With HSE, we obtain for Sc4PdAu2Ga in R-3m a V/N of 19 Å^3/atom.
Calculations on YW4Cu3O12 in Im-3 (on the lattice of YCr4Cu3O12) with GGA-PBEsol yield a VRH Poisson's ratio of 0.449.
Calculations on C6H3F3 in C2/c with r2SCAN+D3(BJ)+SOC (remark: doubtful) yield a hole eff. mass (directional harmonic avg.) of 7.241 m_0.
Calculations on IrNi3Si2 in P-6m2 with r²SCAN yield a V/N of 12 Å^3/atom.